Computed values

## periclase (magnesium monoxide), pair made of a nitrogen atom occupying an oxygen lattice site and a lithium atom occupying a magnesium lattice site, +3 charge state, S = 1/2, symmetry close to Cs
PBEsol on HSE06 geometries results
net spin magnetization summed over all Li sites: 0.03 electrons
net spin magnetization summed over all Mg sites: 0.03 electrons
net spin magnetization summed over all N sites: 0.52 electrons
net spin magnetization summed over all O sites: 0.41 electrons